CuScSnS4 (Imma)
functional: r2SCAN
hole mass along the a-axis: 0.57 mₑ
c-axis hole effective mass: 0.90 mₑ
hole effective mass along the b axis: 1.4 mₑ

Ga2MoO6 (P42/mnm)
functional: r2SCAN
electron effective mass in the ab plane: 1.3 mₑ
me* along c: 0.40 mₑ

Y2FeCo3Si4 (P-4m2, tetragonal)
functional: r2SCAN
number of 3p electrons per silicon atom in filled states: 3.0
DOS-weighted average of E − EF over occupied Si 3p states: -3.64 eV

Ba3Sc2O5I2 (I4/mmm)
functional: r²SCAN+rVV10 shifted to the HSE06 gap
zero-frequency electronic refractive index: 2.03
high-frequency relative permittivity: 4.11
RI at 589 nm: 2.07
Δn(λ → ∞): 0.019
double refraction for 589 nm light: 0.022
Abbe value: 31

Eu2InNbO6 (P2_1/c, monoclinic)
functional: r2SCAN
magnitude of CQ(In): 23.0 MHz
highest nuclear quadrupole resonance frequency of indium: 3.50 MHz
EFG Vzz (Nb): -1.99 ×10²¹ V/m²
EFG asymmetry parameter η at the Nb site: 0.48
magnitude of CQ(Nb): 15.4 MHz
highest nuclear quadrupole resonance frequency of niobium: 2.52 MHz

Sr2Pd4GaSi3 (P-4m2, tetragonal)
functional: r2SCAN
unscreened free-carrier plasma energy ħω_p: 4.81 eV
smallest principal value of unscreened ħω_p: 3.73 eV
energy of the lowest-lying plasmon: 13.13 eV
plasmonic figure of merit −ε′/ε″ at 633 nm: 0.93
solar absorptance of an opaque sample: 30 %
T_vis of a 10 nm film: 40 %

Tl2UCl4F2 (C2/m, monoclinic)
functional: HSE06
calculated band gap Eg: 3.62 eV

TaCoRuAl (F-43m)
functional: r²SCAN + spin-orbit coupling
magnetocrystalline anisotropy coefficient: -1.08 MJ/m³
magnetocrystalline anisotropy energy: -0.37 meV per magnetic atom